HSE06 on r2SCAN geometries predicts that a Ga atom (bonded to 5 O; 2.32 Å from the defect) at interstitial H (charge -1; as a hydroxyl; nearest metals Ga at 2.3 Å, Zn at 2.4 Å, In at 2.7 Å, Zn at 2.8 Å and In at 2.9 Å) in amorphous In-Ga-Zn oxide (In:Ga:Zn = 5:1:3) (remark: such values missed their lab check; a learned potential made the glass; it may ionize in a larger cell; metals trap two of the electrons, and in HSE06 such forms are almost never as stable as charge +1; includes a lasting rearrangement of the glass) has a ⁷¹Ga NMR quadrupolar coupling parameter C_Q of -19.5 MHz.
r2SCAN+rVV10 predicts that anatase TiO2 co-doped with 1 Sc and 1 P on Ti sites per 16 formula units (most stable arrangement identified, P1 cell fully relaxed at 0 GPa) (remark: not checked against measurements) has a smallest unit cell dimension of 3.708 angstrom, an intermediate lattice parameter of 3.832 angstrom, a longest unit-cell edge of 9.686 angstrom, a unit-cell volume per formula unit (V/Z) of 34.41 Å^3 and a maximum atomic displacement from ideal positions of 0.60 angstrom.
r2SCAN meta-GGA predicts that Mn migration by the vacancy mechanism in rock-salt TiN (space group Fm-3m) (path: the lowest for long-range travel, on Ti's site, paired with a vacancy of Ti) (remark: not checked against measurements) has an E_mig of 3.49 eV.
DD-RSH-CAM predicts that Fe_Si in tetragonal GeSi3 (space group P-4m2) (chemically ordered alloy, 2g lattice site, coordination shell of 2 Si and 2 Ge with mean radius 2.38 Å) (remark: this method missed its lab check on levels) has a classical NMP barrier (e⁻ capture, initial charge state 0) of 0.49 eV.
r2SCAN meta-GGA predicts that the Sc_Hf–Si_Hf complex in monoclinic hafnia (charge -2, C1 symmetry, local vibrational mode: the 2nd highest of 2, mainly a stretch of O-Si) (remark: its lab check passed, but had no case like this; may lie within the host's longitudinal optical band) has a harmonic wavenumber of 839 cm^-1 and a harmonic frequency with the defect's ²⁸Si replaced by ³⁰Si of 834 cm^-1.
optB88-vdW//rev-vdW-DF2 predicts that the reaction Rh(acac)(cod)* → Rh(CH3C(O)CHC(CH2)O)(cod)* + H* on Rh(211) precovered with 5.6 Al per nm² (1.78 nm² cell, acac: acetylacetonate, cod: 1,5-cyclooctadiene) (remark: the same calculation in rev-vdW-DF2 missed its lab check on clean surfaces' barriers; it may split as it lands) has an energy barrier for the surface reaction from the adsorbed initial state of 0.65 eV.
HSE06 hybrid DFT gives the In_Ge–In_Ge complex in germanium (Ge) (spin magnetic moments of 1 and 0 μB in charge states -1 and -2, respectively) (remark: the pair isn't bound at some charges) a (-/2-) charge transition level above the VBM of 0.60 eV and a (-/2-) charge transition level below the CBM of 0.19 eV.
LAK with a full core hole on r2SCAN geometries predicts that a hydroxyl's O at interstitial H (charge +1) in a-InGaZnO (In:Ga:Zn = 2:1:3) (remark: such values missed their lab check; a learned potential made the glass; some sites include a lasting rearrangement of the glass) has an average defect-induced shift in the oxygen K-edge absorption onset over 29 sites, each referenced to the same atom without the defect of 1.87 eV, a displacement of the oxygen K-edge absorption threshold energy from the same atom's defect-free value, minimum over 29 sites of 1.15 eV, an O K-edge XANES onset shift vs. the same atom without the defect (max of 29 sites) of 2.64 eV, a 1σ spread in the O K-edge onset shift across 29 sites of 0.34 eV, an O K-edge XANES onset energy shift with respect to the same atom in the defect-free host, averaged over the 8 sites where the absorber is bonded to 2 In and 1 Zn of 1.83 eV and an O K-edge NEXAFS onset shift from the defect-free reference at the same atom, averaged over 3 sites with 3 In nearest neighbors of 2.20 eV.
HSE06 hybrid DFT predicts that Ir_Zr in baddeleyite (zirconium dioxide) (charge +2, spin 3/2, about C1 symmetry, nucleus: O with 1 Ir at 1.94 Å and 3 Zr at 2.29 to 2.67 Å, 1.94 Å from the atom with the most spin) has an isotropic hyperfine interaction with the oxygen-17 nucleus of -6.82 MHz, an anisotropic ¹⁷O hyperfine coupling constant b (A∥ = a + 2b) of 6.88 MHz, a quadrupolar coupling constant χ of oxygen-17 of -4.54 MHz, an electric field gradient asymmetry parameter of 0.51, a spin-up minus spin-down electron count in the atom's Voronoi cell of 0.235 electrons and a s-orbital spin population in the atom's PAW sphere of 0.004 electrons.
harmonic transition-state theory on r2SCAN+rVV10//rev-vdW-DF2 predicts that the reaction Ni(CO)* → Ni* + CO* on Ni/Si-terminated NiSi(010) (axes b < a < c) (remark: the same calculation in rev-vdW-DF2 missed its lab check on barriers; the surface itself rearranges; no saddle was found on the path) has a log₁₀ of the forward rate constant k_f (s⁻¹) at 200 °C of 7.4, a log₁₀ of the forward rate constant k_f (s⁻¹) at 300 °C of 8.5, a log₁₀ of the forward rate constant k_f (s⁻¹) at 400 °C of 9.2 and a log10 k_b (s⁻¹ per site, unit coverages) at 300 °C of 13.1.
rev-vdW-DF2 predicts that an ordered monolayer of the carboxylic acid C12H22O2 (R-COOH → RCOO* + ½ H2, R = undec-10-enyl) on bare RuAl(110) (3.19 molecules per nm², 2 per cell) (remark: this kind of calculation missed its lab check; r2SCAN+rVV10's magnetism here may be an artefact) has a SAM thickness (uncoated surface's top atom to molecules' top atom, H atoms excluded) of 10.6 angstrom.
r2SCAN on HSE06 geometries gives Na on C's site in C (space group Fd-3m) (charge -2, spin 1/2, about C3v symmetry, nucleus: C with 3 C at 1.47 Å and 1 Na at 1.86 Å, with the most spin) a spin-up minus spin-down electron count in the atom's Voronoi cell of 0.587 electrons.
r2SCAN with HSE06 band edges gives N on O's site in rhombohedral LaAlO3 (space group R-3c) (remark: this method missed its lab check on levels) a ZPL (e⁻ capture at q = 0) of 3.27 eV, an E_rel (e⁻ capture at q = 0) of 0.98 eV, a mean phonon energy E_ph for capture of an electron by the 0 charge state of 62 meV, a lower bound to the Huang-Rhys S factor for electron capture at a centre in charge state 0 of 15.9, a classical NMP barrier (e⁻ capture, initial charge state 0) of 1.33 eV and a full width at half maximum of the emission band at 300 K for electron capture at charge 0 of 0.64 eV.
PBEsol ΔSCF on r2SCAN+rVV10 geometries predicts that a C atom (in C4H12N2Ti; bonded to 3 H and N; one of 4 alike) of the adsorbed product of the step O-H* + O-Ti(NMe2)3* → (O)2Ti(NMe2)2* + HNMe2 (earlier: Ti(NMe2)4 binds at O-H and loses NMe2 as HNMe2) on hydroxyl-terminated hexagonal La2O3(0001) with a surface OH density of 10.0 nm⁻² (surface coverage 0.83 nm⁻²) (remark: its lab check passed, but had no case like this; one of several forms of this termination; the surface is metastable, as it has a lower form; the product may have lower forms; a little less sure, as it converged slowly) has an E_B(C 1s) (adsorbate-free surface E_vac = 0, calibrated to one experimental line) of 289.66 eV.
r2SCAN meta-GGA predicts that F-doped α-Ga2O3 (R-3c) with 4.17% of the O sites substituted (2.6×10²¹ cm⁻³) (periodic dopants in the neutral charge state, lattice vectors of the r2SCAN-relaxed undoped host, spin-orbit effects omitted) (remark: not checked against measurements) has a doping-induced valence band edge shift (aligned at the host cores) of -0.078 eV, a retained spectral weight at the valence band maximum (VBM) of 91 %, a F character of the VBM of 0.2 %, a ΔE_CBM (doped minus undoped, host cores aligned) of -0.200 eV, a spectral weight P_Km(k) of the conduction band edge state of 99 % and a F-projected weight of the conduction-band edge of 1.0 %.
r2SCAN meta-GGA gives the recoil ejection of Nb from the surface of bare Nb(100) slab (kick along the outward normal to the outermost Nb, 9 Nb-Nb bonds to the surface, 0.87 nm² cell at 0 K) an average Nb–Nb bond distance to the substrate before the kick of 3.05 angstrom, a q(Nb) of the kicked atom (Bader partitioning, before recoil) of -0.10 e and an avg. Bader charge (bonded Nb neighbors, pre-kick) of -0.03 e.
PBE0-D3(BJ)/SMD//B3LYP-D4 predicts that aqueous Ge-Si scission with NH2O⁻ as the etching species (GeH(SiH3)(OH)-SiH3 cluster for SiGe) (3 additional explicit water molecules, 1 M etchant, direct pathway without adduct formation) (remark: this method missed its lab check; the change with temperature is unreliable; ωB97M-V's barriers for Ge and SiGe are far above those from measured etch rates) has a log10 of the pseudo-first-order Eyring rate constant per bond in s⁻¹ at 80 °C and 1 mol/L etchant of -1.7.
DFT (PBEsol) gives P diffusion along the Σ3 (111)[1-10] symmetric tilt grain boundary in fcc Ir (remark: the same calculation in r2SCAN missed its lab check) an energy of substitutional P above the most favourable P configuration there of 0.00 eV and a relative energy of the substitutional P–vacancy pair on Ir sites, referenced to the most stable P state there of 0.67 eV.
RPBE//rev-vdW-DF2 predicts that the reaction Ru(tmm)(CO)3* → Ru(tmm)(CO)2* + CO* on Ru(10-15) precovered with 8.9 NH per nm² (1.69 nm² cell, tmm: trimethylenemethane) has a saddle-point energy with respect to the gaseous reactant of 1.53 eV.
PBEsol ΔSCF on HSE06 geometries predicts that an N atom (bonded to 1 H at 1.02 Å and 2 Si at 1.71 to 1.76 Å; 3.2 Å from the defect's centre; 0.2 Å into the amorphous Si3N4 from the interface) at interstitial H (charge +1; 0.9 Å into the amorphous Si3N4 from the interface) in a stack of Si3N4/Si(001) (remark: atoms' shifts narrowly missed their lab check; one small model of the interface; a bond of the stack has broken) has a ΔE_B(N 1s) referenced to the average line position inside the a-Si3N4 layer without the defect of 0.14 eV, a N 1s ΔBE (initial-state part, ref. mean BE inside a-Si3N4 without the defect) of 0.36 eV and a core-hole screening part of the nitrogen 1s XPS peak shift from the mean position inside the defect-free amorphous Si3N4 layer of -0.22 eV.
HSE06 hybrid DFT predicts that the Si_C–O_i complex in 4H-silicon carbide (space group P63mc) (at a hexagonal (h) C lattice site, total spin moment 1 μB in the -1 charge state and 0 μB in the -2 charge state) (remark: one charge is never the lowest (negative U); such barriers missed their lab check, and real ones can be far lower) has a classical e⁻ capture barrier (CCD curve crossing, q_initial = -1) of 0.00 eV, a Marcus barrier for electron capture in charge state -1 of 0.00 eV and a Marcus barrier for hole capture in charge state -2 of 0.88 eV.
r2SCAN meta-GGA predicts that diffusion of the pair of substitutional P and a vacancy on Si sites along the coincidence interface of C54 TiSi2(001) with Si-terminated 3C-SiC(111) (3 surface cells matched to 7, twisted by 10.7°, SiC under 1.6% and 1% strain, shortest axis taken as a and longest as c) (remark: this method missed its lab check; an idealized interface) has a segregation energy referenced to the identical defect in bulk TiSi2 (negative values favor segregation) of -2.23 eV.
r2SCAN+rVV10 gives a shorted capacitor of polar (Pca21) HfO2 (001) between Ti-ended TiN(111) electrodes (8 cation planes thick, rock-salt TiN strained to fit the film, abrupt single-domain model, polarization counted from cubic fluorite, polarized from bottom to top, with one O moved from the film's outermost layer into the electrode at the bottom interface, one per 79 Å², neutral cell, planes counted from the interface that the polarization points away from) (remark: not checked against measurements; an electrode reconstructed; the defect may be spread over several sites) an out-of-plane polar offset Δz(cation–anion) at cation plane 2 of 0.27 angstrom, an out-of-plane polar offset Δz(cation–anion) at cation plane 3 of 0.28 angstrom, an out-of-plane polar offset Δz(cation–anion) at cation plane 4 of 0.29 angstrom, an out-of-plane polar offset Δz(cation–anion) at cation plane 5 of 0.29 angstrom, an out-of-plane polar offset Δz(cation–anion) at cation plane 6 of 0.29 angstrom and an out-of-plane polar offset Δz(cation–anion) at cation plane 7 of 0.29 angstrom.
r2SCAN meta-GGA predicts that a W atom (bonded to 10 W at 2.59 to 3.18 Å, 1 Si at 2.68 Å and 1 Hf at 3.34 Å; bonded to the added Si; in the electrode's outer plane) at Si on Hf's site (2.0 Å into the monoclinic HfO2(010) from the electrode's outer plane) in a stack of monoclinic HfO2(010) sandwiched between W(110) electrodes with 5.6 additional O atoms/nm² (remark: one small model of the interface; includes a wider rearrangement of the stack) has a Bader charge on W in the ground state of -0.02 e.